Cu_Zn in ZnO (charge +1, spin 1, about C1 symmetry, nucleus: Zn with 4 O at 1.95 to 2.04 Å, 3.21 Å from the atom with the most spin, mean of 3 alike) was studied in DD-PBE0 on HSE06 geometries, where its CQ(⁶⁷Zn) equals 11.4 MHz and its site spin magnetisation (Voronoi-cell integration) equals 0.003 electrons.